Calculated properties

HSE06 predicts that a Hg-on-Hf substitution in monoclinic HfO<sub>2</sub> (space group P2<sub>1</sub>/c) (spin state with total moment 1 μB for defect charge +1 and 0 μB for defect charge 0) (remark: the host also self-traps holes; such energies were too low in their lab check) has a photon energy of vertical emission on hole capture at charge 0, if radiative of 0.19 eV and a vertical absorption energy for exciting a valence band electron to the defect at charge +1 of 2.31 eV.